Simulation summary

r²SCAN+rVV10 run on LiF (100) [Fm-3m] grown on Li2S (111) [Fm-3m] finished: interfacial work of separation = 0.354 J/m^2, shortest distance across the interface = 1.92 Å, potential step due to the interface dipole = -0.482 eV
r²SCAN+rVV10 with HSE06 band edges run on F-43m CdTe(100) on P42/mnm MgTa2O6(100) finished: valence band offset of the film with respect to the substrate = 3.56 eV, conduction band offset of the film with respect to the substrate = 0.407 eV
r2SCAN meta-GGA run on MgVSiO4 (space group Imma) finished: net magnetization = 0.00 μ_B/atom
r²SCAN+rVV10 run on ZnS (110) [F-43m] grown on MoO3 (100) [Pnma] finished: interfacial work of separation = 0.308 J/m^2, shortest distance across the interface = 2.18 Å, potential step due to the interface dipole = -0.160 eV
r²SCAN+rVV10 with HSE06 band edges run on BN (0001) [P6_3/mmc]/CuAlS2 (101) [I-42d] heterojunction finished: valence band offset of the film with respect to the substrate = -0.310 eV, conduction band offset of the film with respect to the substrate = 2.07 eV
r²SCAN+rVV10 with HSE06 band edges run on SrS (100) [Fm-3m]/PbZrO3 (001) [Pbam] heterojunction finished: valence band offset of the film with respect to the substrate = 1.08 eV, conduction band offset of the film with respect to the substrate = 0.965 eV
r²SCAN+rVV10 run on ZrTe (11-20) [P-6m2] grown on NiSi (011) [Pnma] finished: interfacial work of separation = 1.89 J/m^2, shortest distance across the interface = 2.54 Å, ΔΦ (film relative to the substrate) = -1.06 eV
r²SCAN+rVV10 run on IrO2 (110) [P4_2/mnm] grown on ZnF2 (100) [P4_2/mnm], fit 2 finished: shortest distance across the interface = 1.85 Å, potential step due to the interface dipole = 0.435 eV
HSE06 with spin–orbit coupling run on InxGa1−xSb (x = 0.4375)/AlAs1−xSbx (x = 0.75) interface, pseudomorphic on In0.125Al0.875Sb(001) finished: conduction band offset of the second layer with respect to the first layer = 0.421 eV, valence band offset of the first layer with respect to the second layer = 0.519 eV, theoretical band gap Eg of the first layer = 0.279 eV, theoretical band gap Eg of the second layer = 1.22 eV
r²SCAN+rVV10 with HSE06 band edges run on F-43m CdTe(110) on Pbam Ca2SnO4(101) finished: valence band offset of the film with respect to the substrate = 1.88 eV, conduction band offset of the film with respect to the substrate = -1.30 eV
r2SCAN meta-GGA run on TaV2Al (space group Fm-3m) finished: ΔEf = -0.32 eV/atom
r2SCAN meta-GGA run on Ge2Si2O7 (space group C2/c) finished: ΔEf = -2.32 eV/atom